We ran HSE06 on full-Heusler ZrRu2Sn (remark: doubtful) and found that its theoretical band gap is 0.49 eV.

We ran HSE06+D3(BJ) on Te2As2Se (No. 12) and found that its theoretical band gap is 0.80 eV. When Te2As2Se (amorphous) is measured, the optical gap is 0.83 eV (298 K, glass; edge at 15% transmission, 0.178 cm thick (absorption about 8 cm-1), optical transmission).

When intermetallic MgScPt (No. 63) (-4.5% biaxial strain in the (001) plane) is calculated with HSE06, the theoretical band gap is 0.00 eV.

We ran TPSSh on SrBaPCl (No. 156) and found that its theoretical band gap is 2.41 eV.

We ran HSE06 on TaGaSeCl4 (No. 5) and found that its theoretical band gap is 2.51 eV.

When Rb2AgNbO4 (rubidium silver niobium oxide) (No. 121) is calculated with HSE06, the theoretical band gap is 3.30 eV.

We ran PBEsol on Er2BiN2 (erbium bismuth nitride) (No. 139) and found that its theoretical band gap is 0.00 eV.

We ran r²SCAN+D3(BJ) on NbF4 (niobium fluoride) (No. 139) and found that its theoretical band gap is 0.00 eV.